First-principles data

| crystal | system | theory | remark | result |
|---|---|---|---|---|
| baddeleyite-type HfO<sub>2</sub> | Va<sub>O</sub>-H<sub>i</sub>, 3-fold Hf-coordinated O site, mean distance 2.08 Å, total magnetic moment 0 μB for q = +3 and 1 μB for q = +2 | r²SCAN + one-dimensional multiphonon theory with HSE06 coupling | one charge is never the lowest (negative U); the pair isn't bound at some charges; from an extrapolated curve; other routes probably dominate; such values missed their lab check badly, and real capture can be far faster | electron-capture cross section of the +3 charge state at room temperature, direct multiphonon process 4e-15 cm² |
| W(110), with half a layer of O in threefold hollows (2×1) | recoil ejection of WO from the surface, kick along the outward normal to the group WO as a whole with ligands that it shared with its neighbours, which has 10 W-W and 2 O-W bonds to the surface and whose W lies 1.20 Å below the highest atom, 1.13 nm² cell at 0 K | r²SCAN | - | mean W-W bond length between it and the surface before the kick 2.89 Å; average O-W bond length to the surface before the kick 2.05 Å; W-O bond distance internal to the group, pre-kick 2.05 Å; Q<sub>Bader</sub>(group) before recoil -0.69 e; net Bader charge of the kicked tungsten atom prior to recoil 0.35 e; avg. Bader charge (bonded W neighbors, pre-kick) 0.32 e |